Au$_4$Pd$_2$Ca [I4/mmm, no. 139], substitutional Zn on the Pd site (Zn$_\text{Pd}$), 1-in-8 replacement; DFT-HSE06; DOS within ~0.4 eV of E$_F$: 0.233 states/eV per atom
BiAgPb [Cmc2$_1$, no. 36]; DFT-PBEsol; DOS within ~0.4 eV of E$_F$: 0.354 states/eV per atom
Mo$_3$ZrS$_7$Te [P3m1, no. 156]; DFT (LDA); DOS within ~0.4 eV of E$_F$: 0.185 states/eV per atom
AgIn$_4$Ni [P4/mmm, no. 123]; DFT-r2SCAN; DOS within ~0.4 eV of E$_F$: 0.443 states/eV per atom
Ga$_4$PtY [Cmcm, no. 63]; DFT-r2SCAN; DOS within ~0.4 eV of E$_F$: 0.257 states/eV per atom
SrRuFeGe2 [I-4m2], neutral vacancy on the Sr sublattice (VSr), 25-atom cell; DFT-r2SCAN; DOS within ~0.4 eV of E$_F$: 0.463 states/eV per atom; spin polarization P close to the Fermi level: -18.19 %; total spin magnetic moment of the cell: 12 μ_B; max. atomic spin moment m$_s$: 2.758 μ_B
GdB$_4$ [P4/mbm, no. 127]; DFT-PBEsol; DOS within ~0.4 eV of E$_F$: 0.174 states/eV per atom; spin polarization P close to the Fermi level: -31.58 %; max. atomic spin moment m$_s$: 6.888 μ_B [measured: ordered moment 7.14 μB (single crystal, for Gd, low temperature, 11B-enriched, spherical neutron polarimetry)]
Cu$_2$La$_2$O$_5$ [Pbam, no. 55], substitutional Hf on the La site (Hf$_\text{La}$), 1-in-8 replacement; HSE12s; DOS within ~0.4 eV of E$_F$: 0.203 states/eV per atom
Sn$_7$Ge$_4$Si$_3$ [Cm, no. 8]; vdW-DF3-opt2; DOS within ~0.4 eV of E$_F$: 0.123 states/eV per atom
In$_3$AgTi$_{12}$ [P4/mmm, no. 123], substitutional Si on the In site (Si$_\text{In}$) (site 2 of 2), 1-in-6 replacement; DFT-r2SCAN; DOS within ~0.4 eV of E$_F$: 1.221 states/eV per atom
Sn$_4$Ni$_4$Cu$_6$AgIn [C2/m, no. 12]; DFT-r2SCAN; DOS within ~0.4 eV of E$_F$: 0.335 states/eV per atom
Y2Pt5Cu5 [Pmmm], neutral Y-on-Pt antisite (next to 4 Cu, 5 Pt and 3 Y), 24-atom cell; DFT-r2SCAN; DOS within ~0.4 eV of E$_F$: 0.398 states/eV per atom
L10 IrNb; rMS-RPBEl; DOS within ~0.4 eV of E$_F$: 0.828 states/eV per atom
In$_3$RhY$_3$Ge$_2$ [P$\bar{6}$2m, no. 189]; DFT-r2SCAN; DOS within ~0.4 eV of E$_F$: 0.330 states/eV per atom
1T-TiTe$_2$ [P$\bar{3}$m1, no. 164], substitutional Ge on the Te site (Ge$_\text{Te}$), 1-in-18 replacement; HSE06+D3(BJ); DOS within ~0.4 eV of E$_F$: 0.269 states/eV per atom
Mg3Y3PtSi2 [P-62m], neutral Pt-on-Mg antisite, 27-atom cell; OFR2; DOS within ~0.4 eV of E$_F$: 0.430 states/eV per atom
Ti$_2$WNbO$_8$ [Pmmm, no. 47]; LAK; DOS within ~0.4 eV of E$_F$: 0.529 states/eV per atom
HfAsP [P4/nmm, no. 129], substitutional Zr on the Hf site (Zr$_\text{Hf}$), 1-in-8 replacement; r2SCAN+SOC; DOS within ~0.4 eV of E$_F$: 0.299 states/eV per atom
Sb$_3$Se$_4$ [R$\bar{3}$m, no. 166]; r2SCAN+D3(BJ); DOS within ~0.4 eV of E$_F$: 0.394 states/eV per atom
Nb$_3$Si$_2$ [P4/mbm, no. 127], substitutional Ag on the Si site (Ag$_\text{Si}$), 1-in-12 replacement; DFT-r2SCAN; DOS within ~0.4 eV of E$_F$: 0.489 states/eV per atom
Ta2W2S7Te [P3m1], neutral S vacancy (site 5 of 7), 36-atom cell; rVV10; DOS within ~0.4 eV of E$_F$: 0.342 states/eV per atom
ZnScY$_2$ [P4mm, no. 99], neutral Sc vacancy (V$_\text{Sc}$), simulation box of 32 atoms; N12; DOS within ~0.4 eV of E$_F$: 1.325 states/eV per atom
In$_5$N$_2$As$_3$ [Imm2, no. 44], substitutional P on the As site (P$_\text{As}$) (site 1 of 2), 1-in-9 replacement; r2SCAN+SOC; DOS within ~0.4 eV of E$_F$: 0.037 states/eV per atom
MoN [P6$_3$/mmc, no. 194], substitutional Lu on the Mo site (Lu$_\text{Mo}$) (site 1 of 2), 6.25% Lu-doped; OFR2; DOS within ~0.4 eV of E$_F$: 0.406 states/eV per atom
Zn$_2$AgSc [Fm$\bar{3}$m, no. 225], neutral Sc-on-Ag antisite (Sc$_\text{Ag}$), simulation box of 32 atoms; AM05; DOS within ~0.4 eV of E$_F$: 0.439 states/eV per atom
Hf$_4$SiC$_2$ [P2$_1$/m, no. 11], substitutional Ge on the C site (Ge$_\text{C}$), 1-in-8 replacement; HSE12s; DOS within ~0.4 eV of E$_F$: 0.332 states/eV per atom
Pd$_{14}$CrTe [P4/mmm, no. 123], neutral Pd vacancy (V$_\text{Pd}$) (site 1 of 5), simulation box of 32 atoms; r2SCAN+rVV10; DOS within ~0.4 eV of E$_F$: 1.134 states/eV per atom; spin polarization P close to the Fermi level: 22.51 %; max. atomic spin moment m$_s$: 3.505 μ_B
ordered ZrPtGa$_{0.5}$Al$_{0.5}$ [P$\bar{6}$m2, no. 187], substitutional Si on the Ga site (Si$_\text{Ga}$), 1-in-6 replacement; DFT-HSE06; DOS within ~0.4 eV of E$_F$: 0.517 states/eV per atom
Mn$_3$Cr$_4$CeO$_{12}$ [Im$\bar{3}$, no. 204]; MS0 (remark: not the ground state; doubtful: the average over energy may be far from the value at the Fermi level itself, and can even change the other way); DOS within ~0.4 eV of E$_F$: 0.313 states/eV per atom
Cu$_3$AsS$_4$ [P$\bar{4}$3m, no. 215]; DFT-HSE06; DOS within ~0.4 eV of E$_F$: 0.145 states/eV per atom
InIr$_2$Ti [I4/mmm, no. 139], neutral In-on-Ti antisite (In$_\text{Ti}$), simulation box of 32 atoms; DFT-HSE06 (remark: doubtful: the average over energy may be far from the value at the Fermi level itself, and can even change the other way); DOS within ~0.4 eV of E$_F$: 0.218 states/eV per atom
Mg$_2$BaLi$_2$Si$_2$ [R$\bar{3}$m, no. 166], substitutional Ga on the Li site (Ga$_\text{Li}$), 1-in-14 replacement; DFT-PBEsol; DOS within ~0.4 eV of E$_F$: 0.186 states/eV per atom